Crystal & Space group & System & Theory & Remark & Result & expt. \\
\hline
ScIrS3 & P-1 & - & r2SCAN+rVV10 & - & cell volume per atom 19 A^3/atom & - \\
CuFeSc2O5 & Pmn21 & - & r2SCAN+U & - & formation energy -2.7 eV per atom & - \\
Ti3MnFe4Co4Si4 & Fm-3m & - & DFT (r2SCAN) & - & bulk modulus K 238 GPa & - \\
GaV$_{2}$Nb & No. 131 & - & DFT (r2SCAN) & - & net spin moment 0.0 Bohr magnetons per atom & - \\
Ge$_{3}$As$_{2}$Se$_{3}$ & No. 2 & - & r2SCAN+rVV10 & - & cell volume per atom 26 A^3/atom & - \\
TiPd$_{6}$BaSe$_{2}$S$_{6}$ & No. 148 & (02$\bar{2}$1) surface plane & DFT (r2SCAN) & - & surface energy σ 0.7 J/m^2 & - \\
RuAl$_{2}$O$_{5}$ & No. 14 & - & DFT (r2SCAN) & - & maximum on-site magnetic moment 0.85 μB; volume magnetization μ$_{0M}$ 0.00 T; unsigned degree of spin polarisation at E$_{F}$ 0.00 %; energy by which FM order is favored over the best competing order -50 meV per magnetic atom & - \\
Rb$_{2}$CsI$_{2}$ & No. 164 & - & rev-vdW-DF2 & - & theoretical E$_{g}$ 0.0 eV & - \\
MoLa$_{2}$O$_{6}$ & No. 165 & (01$\bar{1}$1) surface plane & DFT (r2SCAN) & - & surface energy σ 0.7 J/m^2 & - \\
Ca2Pd2Te & R-3m & - & DFT (r2SCAN) & - & theoretical E$_{g}$ (direct) 0.37 eV; theoretical band gap with SOC 0.34 eV & - \\
ScPS$_{4}$ & No. 2 & spin-paired calculation & r2SCAN+rVV10 & - & cell volume per atom 23 A^3/atom & - \\
B & No. 5 & spin-paired calculation & DFT (r2SCAN) & - & theoretical density 2.40 g cm⁻³; cohesive energy per atom 6.12 eV per atom; N(E$_{F}$) 0.196 per eV per atom & B (phase not stated): cohesive energy = 565 kJ/mol, or 5.86 eV per atom (sublimation enthalpy); B (β, R-3m): density = 2.34 g/cm³ (single crystal, 293 K) \\
CuPrO$_{3}$ & No. 62 & - & r2SCAN+U & 4f levels left out & theoretical E$_{g}$ (direct) 1.16 eV & - \\
Ga$_{6}$MgGeAs$_{8}$ & No. 216 & - & DFT (r2SCAN) & - & net spin moment 0.0 Bohr magnetons per atom & - \\
NbMgSe$_{3}$ & No. 2 & - & r2SCAN+rVV10 & - & cell volume per atom 22 A^3/atom & - \\
Ag3Zn3Sn2S6 & I-43m & - & r2SCAN+rVV10 & - & net spin moment 0.0 Bohr magnetons per atom & - \\
Rh$_{2}$Y$_{3}$Sb$_{3}$ & No. 166 & - & DFT (r2SCAN) & - & net spin moment 0.0 Bohr magnetons per atom & - \\
RuAu$_{2}$O$_{3}$ & No. 14 & - & DFT (r2SCAN) & - & cell volume per atom 13 A^3/atom & - \\
VAs$_{2}$O$_{6}$ & No. 162 & - & r2SCAN+U & - & theoretical E$_{g}$ 1.2 eV & - \\
RbBC$_{7}$ & No. 40 & - & r2SCAN+rVV10 & - & cell volume per atom 14 A^3/atom & - \\
VTiCa$_{2}$N$_{4}$ & No. 11 & (012) surface plane & DFT (r2SCAN) & - & work function 2.5 eV & - \\
Nb$_{2}$RhO$_{7}$ & No. 127 & - & r2SCAN+rVV10 & - & theoretical density 5.23 g cm⁻³; energy relative to competing phases 227 meV atom⁻¹; cohesive energy per atom 6.06 eV per atom; N(E$_{F}$) 0.06 per eV per atom & - \\
Fe$_{8}$NH & No. 123 & - & DFT (r2SCAN) & - & theoretical density 7.44 g cm⁻³; energy relative to competing phases 53 meV atom⁻¹; cohesive energy per atom 4.47 eV per atom; N(E$_{F}$) 0.34 per eV per atom & - \\
MnBiF$_{6}$ & No. 14 & - & r2SCAN+U+rVV10 & - & theoretical density 5.96 g cm⁻³; energy relative to competing phases 32 meV atom⁻¹ & - \\